Simulation summary

Crystal	Symmetry	System	Theory	Remark	Result	measured
sodium bismuthide	-	film with its surfaces parallel to the (10-10) planes, about 9 Å thick, with lithium in place of the outermost sodium	PBEsol+D3(BJ)	-	electron affinity 3.39 eV	-
actinium nitride	P6_3mc	-	r²SCAN	-	lattice constant a 4.288 Å; lattice constant c 6.269 Å; density 8.020 g/cm³; mean distance to the nearest neighbour 2.543 Å; shortest distance between two atoms 2.543 Å	-
Y2Si3N4O3	P-42_1m	(100) face, 11.4 Å thin film	PBE0@PBE	-	electron affinity 2.15 eV	-
cotunnite-type calcium hydride	Pnma	(010) face, 3.5 Å thin film	GGA-PBEsol	-	electron affinity 1.87 eV	-
SrAlGe	P-6m2	(11-20) face, 4.3 Å thin film	LDA	-	work function 3.62 eV	-
potassium	Im-3m	(110) face, 11.2 Å thin film	GGA-PBE	-	density of states within about 0.2 eV of the Fermi level 0.889 states/eV per atom	-
ordered GeS0.5Te0.5	Cm	(010) face, 8.1 Å thin film	MS2	-	ionization energy 5.11 eV	-
Mn2ZnS3	Immm	(001) face, 10.7 Å thin film	GGA-PBEsol	not the ground state	surface energy 0.77 J/m2	-
Li2ScBiS4	C2/m	(010) face, 5.7 Å thin film	GGA-PBEsol	-	surface energy 0.89 J/m2	-
ScInN2	C2/m	(100) surface, 9.7 Å film	GGA-PBEsol	-	surface energy 2.14 J/m2	-
zinc-blende AlP	F-43m	(110) surface, 7.7 Å film	LDA	doubtful: it includes the strain energy of another functional's geometry	surface energy 1.07 J/m2	-
CoNiSi4	R-3m	neutral Si-on-Ni antisite, 24-atom cell, from the pure elements	WC	doubtful: it includes the strain energy of another functional's geometry	defect formation energy 3.17 eV	-
D019 ZrNi3	P63/mmc	Pt substituting for Ni, 1 in 18	optB88-vdW	-	density of states within about 0.4 eV of the Fermi level 0.363 states/eV per atom	-
carbon	R-3	(10-11) face, H-passivated thin film, t = 7.1 Å	GGA-PBE	-	calculated smallest direct gap 4.877 eV	bulk C (diamond, Fd-3m): smallest direct gap 7.5 eV (approximate)
Ag2CuSn	Pmmn	-	PET-MAD-S 1.6 (machine-learned potential)	-	energy of formation 0.08 eV/atom	-
ordered Ge0.2Si0.8C	P3m1	neutral carbon vacancy (V_C) (site 1 of 5), 40-atom simulation cell, with respect to the elemental phases	GGA-PBEsol	-	defect formation energy 4.03 eV	-
ordered Ga0.5Al0.5P	R3m	(11-20) face, 3.9 Å thin film	HSE06@PBE	-	ionization energy 6.28 eV	-
Sn2Si3C4Ge	Cm	neutral carbon-on-silicon antisite (C_Si) (next to 4 C), 30-atom simulation cell, with respect to the elemental phases	PET-MAD-S 1.6 (machine-learned potential)	-	defect formation energy 5.15 eV	-
Ni3Sn	P6_3/mmc	(0001) face, 10.5 Å thin film	WC	doubtful: it includes the strain energy of another functional's geometry	surface energy 1.63 J/m2	-
Ba2YNbO6	Fm-3m	(110) surface, 5.9 Å film	WC	-	ionization energy 4.81 eV	-
bismuth telluride	-	ultrathin sheet	revPBE	-	calculated band gap 1.00 eV	-
zinc-blende InSb	F-43m	Se substituting for Sb, 1 in 16	GGA-PBE	doubtful: it includes the strain energy of another functional's geometry	substitution energy -0.27 eV	-
potassium tetraselenoantimonate	R3c	tin-on-antimony substitution (Sn_Sb), 1 in every 4 substituted	GGA-PBE	doubtful: the moment doesn't fit the electron count, so bands are partly filled on this k-mesh	calculated widest gap near the Fermi level 1.357 eV; calculated gap between filled and empty levels 0.000 eV	-
ordered Ta0.5Nb0.5N	P-6m2	(11-20) face, 8.9 Å thin film	PET-MAD-S 1.6 (machine-learned potential)	-	surface energy 2.55 J/m2	-